Calculated properties

compound  space group  system  functional  result
hexagonal HfZrCTe  P6_3mc  -  DFT (r2SCAN)  density 9.494 g/cm³; mean distance to the nearest neighbour 2.493 Å; lattice constant a 3.542 Å; lattice constant c 13.18 Å; mean distance from the Te site to its 6 nearest neighbours 2.955 Å
PbZn4S2Se3  R3m  on the lattice of HgZn4S2Se3  DFT (r2SCAN)  calculated smallest direct gap 1.600 eV
rhombohedral Nb3Ru2Mo2  R-3m  -  optB86b-vdW  density of states within about 0.2 eV of the Fermi level 0.979 states/eV per atom
tetragonal zircon BiVO4  I4_1/amd  ε_[001] = +1.5%, uniaxial  r2SCAN50  calculated band gap 6.6 eV